| formula | symmetry | system | theory | result |
|---|---|---|---|---|
| Pb3SnMgTe5 | R3m | -1% uniaxial strain along [11-20] | DFT-r2SCAN | hole conductivity effective mass (directional harmonic mean) 0.141 m0; elastic strain energy 0.532 meV per atom; uniaxial stress (tension positive) -0.516 GPa |
| rhombohedral TaAuBr6 | R-3, no. 148 | at p = 4 GPa | DFT-HSE06 | electron effective mass m* 0.77 m0 |
| tetragonal Zn2CdMgSe4 | I-42m, no. 121 | - | DFT (LDA) | theoretical smallest valence-to-conduction band gap at the same k-point 1.154 eV |
| orthorhombic HgAg2GeSe4 | Pmn21, no. 31 | - | DFT-r2SCAN | cell volume per atom 26.6 Å3/atom |